Computed values

When Mg₄ScAlO₇ (space group #194) is calculated with rigid-ion Morse (force field), the Hill-averaged shear modulus GH is 48.49 GPa, the E_VRH is 131.5 GPa, the C11 is 220.9 GPa, the C12 is 131.8 GPa, the C13 is 101.3 GPa and the C33 is 262.0 GPa.
We ran MACE-MPA-0 (machine-learned potential) on La₂Ir₂Ag (space group #65) and found that its Hill-averaged shear modulus GH is 23.16 GPa, its E_VRH is 63.47 GPa, its Poisson's ratio (Voigt–Reuss–Hill average) is 0.370, its speed of sound (longitudinal, polycrystalline) is 3.260 km/s, its isotropic aggregate VS is 1.480 km/s and its θD from elastic constants is 171.8 K.
We ran PET-OMat-S (machine-learned potential) on Co₆HfGe₄ (space group #187) and found that its Hill-averaged shear modulus GH is 82.98 GPa, its E_VRH is 215.9 GPa, its C11 is 273.2 GPa, its C12 is 128.4 GPa, its C13 is 134.7 GPa and its C33 is 284.2 GPa.
We ran PET-MAD-S 1.6 (machine-learned potential) on zinc-blende gallium antimonide and found that its Hill-averaged shear modulus GH is 28.52 GPa, its E_VRH is 71.58 GPa, its relative energy vs. the wurtzite polymorph is -11.87 meV/atom, its Poisson's ratio (Voigt–Reuss–Hill average) is 0.255, its hardness (Vickers, empirical estimate) is 4.307 GPa and its speed of sound (longitudinal, polycrystalline) is 3.970 km/s. When it is measured, the shear modulus is 35.4 GPa (zincblende, isotropic polycrystal average), the Young's modulus is 76 GPa (sphalerite), the Poisson's ratio is 0.3 (sphalerite), the microindentation hardness is 4.48 GPa and the longitudinal speed of sound is 4.26 km/s (298 K).
When Ni₃In₂Bi (space group #194) is calculated with MACE-MPA-0 (machine-learned potential), the Hill-averaged shear modulus GH is 40.19 GPa, the E_VRH is 105.0 GPa, the highest zone-center phonon frequency of the computed cell is 216.5 cm⁻¹, the configurational energy (P6̄m2 ordering taken as zero) is 7.366 meV/atom, the Poisson's ratio (Voigt–Reuss–Hill average) is 0.306 and the speed of sound (longitudinal, polycrystalline) is 3.934 km/s.
When RaSb₂O₆ (space group #162) is calculated with PET-MAD-S 1.6 (machine-learned potential), the Hill-averaged shear modulus GH is 42.83 GPa, the E_VRH is 110.4 GPa, the C11 is 189.0 GPa, the C12 is 87.86 GPa, the C13 is 52.06 GPa and the C33 is 91.99 GPa.
We ran PET-OMAD-S (machine-learned potential) on ZrAl₂N (space group #65) and found that its Hill-averaged shear modulus GH is 54.87 GPa, its E_VRH is 145.3 GPa, its Poisson's ratio (Voigt–Reuss–Hill average) is 0.325, its speed of sound (longitudinal, polycrystalline) is 6.644 km/s, its isotropic aggregate VS is 3.386 km/s and its θD from elastic constants is 470.8 K.
We ran PET-OMat-S (machine-learned potential) on Mg₂Cd₄Se₅S (space group #1) and found that its Hill-averaged shear modulus GH is 15.98 GPa, its E_VRH is 42.96 GPa, its Poisson's ratio (Voigt–Reuss–Hill average) is 0.344, its speed of sound (longitudinal, polycrystalline) is 3.849 km/s, its isotropic aggregate VS is 1.876 km/s and its θD from elastic constants is 206.2 K.
We ran PET-MAD-S 1.6+D3(BJ) (machine-learned potential) on SrMg₃PbN₄ (space group #2) (P1 order with 27% unlike pairs) and found that its Hill-averaged shear modulus GH is 52.94 GPa, its E_VRH is 133.7 GPa, its highest zone-center phonon frequency of the computed cell is 650.8 cm⁻¹, its Poisson's ratio (Voigt–Reuss–Hill average) is 0.263, its speed of sound (longitudinal, polycrystalline) is 5.513 km/s and its isotropic aggregate VS is 3.128 km/s.
We ran MEAM (force field) on TiNi3 (space group I4/mmm) and found that its Hill-averaged shear modulus GH is 80.74 GPa, its E_VRH is 206.4 GPa, its energy difference ΔE with respect to the P63/mmc phase is 25.82 meV/atom, its Poisson's ratio (Voigt–Reuss–Hill average) is 0.278, its speed of sound (longitudinal, polycrystalline) is 5.820 km/s and its isotropic aggregate VS is 3.228 km/s.
When BaYbCu₂Se₂F₂ (space group #99) is calculated with SevenNet-l3i5 (machine-learned potential), the Hill-averaged shear modulus GH is 22.62 GPa, the E_VRH is 59.79 GPa, the C11 is 103.0 GPa, the C12 is 25.86 GPa, the C13 is 41.41 GPa and the C33 is 79.63 GPa.
We ran SevenNet-l3i5 (machine-learned potential) on Fe₅SnAl₄ (space group #123) and found that its Hill-averaged shear modulus GH is 81.82 GPa, its E_VRH is 212.5 GPa, its C11 is 271.0 GPa, its C12 is 128.9 GPa, its C13 is 134.1 GPa and its C33 is 246.1 GPa.
We ran PET-OMat-S (machine-learned potential) on Ti₂HfC (space group #194) and found that its Hill-averaged shear modulus GH is 50.09 GPa, its E_VRH is 132.1 GPa, its C11 is 233.1 GPa, its C12 is 95.80 GPa, its C13 is 69.34 GPa and its C33 is 175.6 GPa.
We ran PET-OMAD-S (machine-learned potential) on In₂AlGaS₄ (space group #1) and found that its Hill-averaged shear modulus GH is 15.00 GPa, its E_VRH is 36.92 GPa, its Poisson's ratio (Voigt–Reuss–Hill average) is 0.231, its speed of sound (longitudinal, polycrystalline) is 3.271 km/s, its isotropic aggregate VS is 1.936 km/s and its θD from elastic constants is 222.6 K.
When SnGe4Te5 (space group C2/m) is calculated with SevenNet-l3i5 (machine-learned potential), the Hill-averaged shear modulus GH is 30.64 GPa, the E_VRH is 75.65 GPa, the Poisson's ratio (Voigt–Reuss–Hill average) is 0.234, the speed of sound (longitudinal, polycrystalline) is 3.793 km/s, the isotropic aggregate VS is 2.234 km/s and the θD from elastic constants is 241.8 K.
We ran r²SCAN on CsPdO₆Br (space group #149) and found that its Hill-averaged shear modulus GH is 25.49 GPa, its E_VRH is 66.88 GPa, its C11 is 156.1 GPa, its C12 is 70.90 GPa and its C13 is 19.95 GPa.
When V5Mn4Cu (space group P4/mmm) is calculated with MACE-MPA-0 (machine-learned potential), the Hill-averaged shear modulus GH is 68.63 GPa, the E_VRH is 183.8 GPa, the C11 is 348.1 GPa, the C12 is 138.2 GPa, the C13 is 154.4 GPa and the C33 is 196.1 GPa.
We ran MACE-MPA-0 (machine-learned potential) on B₄PAsSb₂ (space group #38) (at 1 GPa) and found that its Hill-averaged shear modulus GH is 51.90 GPa, its E_VRH is 138.7 GPa, its Poisson's ratio (Voigt–Reuss–Hill average) is 0.336, its speed of sound (longitudinal, polycrystalline) is 6.298 km/s, its isotropic aggregate VS is 3.128 km/s and its θD from elastic constants is 420.4 K.
When FeHf2Si2 (space group Immm) is calculated with SevenNet-0 (machine-learned potential), the Hill-averaged shear modulus GH is 62.47 GPa, the E_VRH is 166.6 GPa, the Poisson's ratio (Voigt–Reuss–Hill average) is 0.334, the speed of sound (longitudinal, polycrystalline) is 5.015 km/s, the isotropic aggregate VS is 2.505 km/s and the θD from elastic constants is 334.5 K.
When MoPt₂Se₅Te (space group #156) is calculated with r²SCAN+rVV10, the Hill-averaged shear modulus GH is 25.06 GPa, the E_VRH is 62.50 GPa, the C11 is 142.0 GPa, the C12 is 41.88 GPa, the C13 is 24.72 GPa and the C33 is 27.51 GPa.
When Ta2Re7 (space group P-3m1) is calculated with MACE-MPA-0 (machine-learned potential), the Hill-averaged shear modulus GH is 99.74 GPa, the E_VRH is 273.1 GPa, the C11 is 501.9 GPa, the C12 is 282.4 GPa, the C13 is 264.0 GPa and the C33 is 508.2 GPa.
When MnFeCo16 (space group C2/m) is calculated with MACE-MPA-0 (machine-learned potential), the Hill-averaged shear modulus GH is 87.88 GPa, the E_VRH is 224.7 GPa, the Poisson's ratio (Voigt–Reuss–Hill average) is 0.278, the speed of sound (longitudinal, polycrystalline) is 5.710 km/s, the isotropic aggregate VS is 3.164 km/s and the θD from elastic constants is 470.8 K.
We ran SevenNet-l3i5 (machine-learned potential) on IrPd₇ (space group #225) and found that its Hill-averaged shear modulus GH is 60.41 GPa, its E_VRH is 163.7 GPa, its C11 is 233.0 GPa, its C12 is 165.8 GPa, its C44 is 89.42 GPa and its Poisson's ratio (Voigt–Reuss–Hill average) is 0.355.
When ordered NaBr₀.₅I₀.₅ (space group #123) is calculated with DFT-LDA, the Hill-averaged shear modulus GH is 11.95 GPa, the E_VRH is 30.56 GPa, the C11 is 38.61 GPa, the C12 is 20.60 GPa and the C13 is 9.71 GPa.